At the ωB97X-D3(BJ) level, gaseous SiEt3 (name: triethylsilicon) shows a Hirshfeld charge on the Si atom of 0.26 e, a Hirshfeld charge on each ethyl ligand of -0.09 e, a Hirshfeld spin population on the Si atom of 0.74 and a Hirshfeld spin population on each ethyl ligand of 0.08. According to ωB97X-D3(BJ), gaseous SiH2(OH)⁺ (singlet, cation of: dihydrido(hydroxo)silicon) has a Hirshfeld charge on the Si atom of 0.89 e, a Hirshfeld charge on each lone H on the central Si of 0.04 e and a Hirshfeld charge on the hydroxo ligand of 0.05 e. At the ωB97X-D3(BJ) level, gaseous Si(OMe)3(OAc) (name: (acetato)trimethoxysilane) shows a Hirshfeld charge on the Si atom of 0.57 e, a Hirshfeld charge on each methoxo ligand of -0.13 e and a Hirshfeld charge on the acetato ligand of -0.17 e. At the ωB97X-D3(BJ) level, gaseous SiEtCl3⁻ (doublet, anion of: trichloro(ethyl)silane) shows a Hirshfeld charge on the Si atom of 0.16 e, a Hirshfeld charge on the ethyl ligand of -0.22 e, a least positive Hirshfeld charge on one Cl atom of -0.35 e, a most positive Hirshfeld charge on one Cl atom of -0.24 e, a Hirshfeld spin population on the Si atom of 0.55 and a Hirshfeld spin population on the ethyl ligand of 0.05. At the ωB97X-D3(BJ) level, gaseous Si(NMe2)3(OEt)⁺ (doublet, cation of: tris(dimethylamino)(ethoxy)silane) shows a Hirshfeld charge on the Si atom of 0.52 e, a least positive Hirshfeld charge on one dimethylamido ligand of 0.02 e, a most positive Hirshfeld charge on one dimethylamido ligand of 0.32 e, a Hirshfeld charge on the ethoxo ligand of -0.04 e, a Hirshfeld spin population on the Si atom of 0.01 and a lowest Hirshfeld spin population on one dimethylamido ligand of 0.00. According to ωB97X-D3(BJ), gaseous SiMe3(OEt)⁺ (doublet, cation of: ethoxytrimethylsilane) has a Hirshfeld charge on the Si atom of 0.55 e, a least positive Hirshfeld charge on one methyl ligand of 0.05 e, a most positive Hirshfeld charge on one methyl ligand of 0.30 e, a Hirshfeld charge on the ethoxo ligand of 0.05 e, a Hirshfeld spin population on the Si atom of 0.12 and a lowest Hirshfeld spin population on one methyl ligand of 0.05. At the ωB97X-D3(BJ) level, gaseous SiF4(py) (name: tetrafluoro(pyridine)silicon) shows a Hirshfeld charge on the Si atom of 0.55 e, a least positive Hirshfeld charge on one F atom of -0.24 e, a most positive Hirshfeld charge on one F atom of -0.21 e and a Hirshfeld charge on the pyridine ligand of 0.30 e. According to ωB97X-D3(BJ), gaseous SiH2(NHtBu)2 (name: bis(tert-butylamino)silane (BTBAS)) has a Hirshfeld charge on the Si atom of 0.36 e, a Hirshfeld charge on each lone H on the central Si of -0.09 e and a Hirshfeld charge on each tert-butylamido ligand of -0.09 e.